Within r2SCAN+rVV10, the etch step (*O)(*Si)(*SiH)SiH + HCl(g) → (*Si)(*SiH)SiHCl + *OH (HCl breaking the Si-O back bond; O inserted in one of its back bonds) on H-terminated Si(100)-(2×1) (one H per dimer atom) (computational cell spanning 1.18 nm² in the surface plane) (remark: not checked against measurements) is found to have a reactant adsorption energy (negative if bound) of -0.30 eV and an energy change on forming the product from the separated reactants of 0.52 eV.